Computed values

With r2SCAN, we obtain for the recoil ejection of MoF from the surface of clean Mo(110) + 4.8 F/nm² (kick along the outward normal to the group MoF as a whole with ligands that it shared with its neighbours, which has 10 Mo-Mo, 1 Mo-F and 2 F-Mo bonds to the surface and whose Mo lies 1.37 Å below the highest atom, 0.84 nm² cell at 0 K) a mean length of its Mo-Mo bonds to the surface (before the kick) of 2.91 Å, a length of its Mo-F bond to the surface (before the kick) of 2.33 Å, a mean length of its F-Mo bonds to the surface (before the kick) of 2.22 Å, a Mo-F bond length within the group (before the kick) of 2.30 Å, a total Bader charge of the group (before the kick) of -0.38 e and a Bader charge of the kicked Mo (before the kick) of 0.34 e.